Experimentally, Al0.5In0.5P (alloy, F-43m) has a smallest direct gap of 2.61 eV (film, 6e+17 carriers per cm³, p-type cladding layer in laser structure, photoreflectance). Within HSE06, the (11-20) surface of InAlP2 (R3m) (4.0 Å film) is found to have a computed bandgap of 2.8 eV. SnGeSb2Se2Te3 (Cm, no. 8) was studied in rev-vdW-DF2, where its computed bandgap equals 0.0 eV. A (010) slab of CoV2Se4 (C2/m, no. 12) (film 8.3 angstroms in thickness) was studied in PBEsol, where its computed bandgap equals 0.0 eV. Within r2SCAN, zinc-blende GeC (F-43m, no. 216) is found to have a computed bandgap of 1.9 eV. HfZrO4 (P21/m) was studied in HSE06@PBE, where its computed bandgap equals 6.3 eV. Within r2SCAN, a sheet of Janus PtSSe (P3m1) (3 layers) is found to have a computed bandgap of 0.0 eV. Within r2SCAN, a (0001) slab of MgCuO3 (R-3, no. 148) (film 13.7 angstroms in thickness) is found to have a computed bandgap of 0.0 eV. When bulk ZnSe0.5Te0.5 (alloy, F-43m) is measured, the band gap is 2.12 eV. Within PBE, a (11-20) slab of ordered ZnSe0.5Te0.5 (P3m1, no. 156) (film 4.1 angstroms in thickness) is found to have a computed bandgap of 2.7 eV.